Simulation summary

[HSE06 hybrid DFT] monoclinic HfO2 [P21/c], vacancy of O next to interstitial H, on the O site with 3 Hf neighbours at a mean 2.08 Å, net spin 1 μB at charge +2 and 0 μB at charge +1, in a metastable form at charge +2 (remark: one charge is never the lowest (negative U); the pair isn't bound at some charges; such values missed their lab check): emission bandwidth at 0 K for electron capture by a center of charge +2 = 0.54 eV
[r2SCAN meta-GGA] monoclinic O₂Zr, Au at the Zr position (Au_Zr), spin state with total moment 1 μB for defect charge -4 and 0 μB for defect charge -5 (remark: it has rearranged away from the named sites; one charge is never the lowest (negative U); an unsure charge correction; the host also self-traps holes; such values missed their lab check): full width at half maximum of the emission band at 0 K for hole capture at charge -5 = 0.43 eV